DFT results

compound & symmetry & system & method & result \\
\hline
KCa$_2$O$_6$I & R3 & $\mathrm{Ca_{I}}^{0}$ defect, 40-atom cell & PBEsol+SOC & net spin magnetisation per cell 4.999 Bohr magnetons; maximum local spin moment 0.885 Bohr magnetons; largest orbital moment magnitude on any atom 0.002 Bohr magnetons \\
Ag$_5$CuSn$_2$ & Fmm2 & - & r2SCAN+rVV10 & N(E) within ~0.4 eV of E$_F$ 0.261 states/eV per atom \\